Formula  Symmetry  Theory  Result
GaCrF5  C2/c  r2SCAN+U  modulus of the chromium nuclear quadrupole coupling e²Qq/h 24.2 MHz; highest nuclear quadrupole resonance frequency of chromium 12.4 MHz
Zr5Ga2Sb2  Cmce  r²SCAN  modulus of the antimony nuclear quadrupole coupling e²Qq/h 86.7 MHz; highest nuclear quadrupole resonance frequency of antimony 24.2 MHz